First-principles data

When LiCu2Au [I-4m2, No. 119] (biaxially strained by +0.8% in the (110) plane) is calculated with LAK, the N(E) within ~0.2 eV of EF is 0.251 states/eV per atom and the mean Fermi velocity ⟨vF⟩ is 10.35 10⁵ m/s.
We ran PET-OMAD-S (machine-learned potential) on Cs2WO3 [P-62c] and found that its mean atomic volume is 27.7 Å^3/atom.